clean Si(001)-(2×1) surface, reaction Si(SiH3)4(g) → Si(SiH3)3* + SiH3* (dissociative adsorption; the two halves go to facing atoms of two dimer rows) at whichever two nearby dimer atoms give the lowest path (bare Si and bare Si), surface cell area 2.36 nm² by r2SCAN+rVV10 → zero-point correction to the adsorption energy before reaction -0.02 eV
hydroxylated wurtzite ZnO(0001) surface with a bridging OH density of 5.6 nm⁻², reaction O-H* + InCp → O-In* + CpH (first ligand exchange), surface cell area 1.08 nm² by r2SCAN+rVV10 (remark: a bond of the adsorbed molecule has already changed; the polar slab has an unscreened field) → zero-point correction to the adsorption energy before reaction 0.02 eV
bare monoclinic HfO2(-111), reaction Zr(NMe2)4 → Zr(NMe2)3* + NMe2* (dissociative adsorption), 1.31 nm² cell by r2SCAN+rVV10 → zero-point correction to the adsorption energy before reaction -0.01 eV
adsorbate-free InP(110), reaction AsH2C(CH3)3(g) → AsH2* + C(CH3)3* (dissociative adsorption; AsH2 goes to the In atom and C(CH3)3 to the P atom) at two bonded surface atoms (bare In and bare P), surface cell area 1.47 nm² by r2SCAN+rVV10 → zero-point correction to the adsorption energy before reaction 0.01 eV, zero-point correction to the reaction energy (from the separated reactants to the product) -0.02 eV
SiO2(101) surface (α-cristobalite) bearing 4.9 OH/nm² as single silanols, reaction O-Cu(acac)* + H2O → O-Cu(OH)* + Hacac (co-reactant's ligand exchange; following O-H* + Cu(acac)2 → O-Cu(acac)* + Hacac; the grafted Cu is bonded to one O of the surface), surface cell area 1.63 nm² by r2SCAN+rVV10 → zero-point correction to the adsorption energy before reaction 0.13 eV, zero-point correction to the reaction energy (from the separated reactants to the separated products) 0.08 eV